Calculated properties

## La₄InGa₂ (10-11) in R-3m, t_film = 4.5 Å
r2SCAN meta-GGA results
surface energy: 0.8 J/m^2

## Zr₄NiCu (101) in P4/mcc, t_film = 8.0 Å
PET-OMat-S (machine-learned potential) results
surface energy: 1.6 J/m^2

## Fe2Pt4Ni3 in C2/m, (110) surface, 10.2 Å film
EAM (force field) results
surface energy: 2.6 J/m^2

## Mg₂Zn₃Se₄Te (11-20) in R3m, t_film = 6.2 Å
r2SCAN meta-GGA results
surface energy: 0.4 J/m^2

## CoFe (110) in Pm-3m, t_film = 7.9 Å
EAM (force field) results
surface energy: 1.8 J/m^2

## NbRh (001) in Pmma, t_film = 9.6 Å
HSE06 hybrid DFT results
remark: doubtful: it includes the strain energy of another functional's geometry
surface energy: 2.5 J/m^2

## TiPtGe2 in Pmc21, (110) surface, 8.9 Å film
r2SCAN meta-GGA results
remark: doubtful: the cells may differ in a second way, such as a distortion that only some of them made, so their differences needn't come from the stated change
surface energy: 1.0 J/m^2

## RbNbCl₆ (11-20) in R-3, t_film = 4.7 Å
PET-OMAD-S (machine-learned potential) results
remark: doubtful
surface energy: 0.0 J/m^2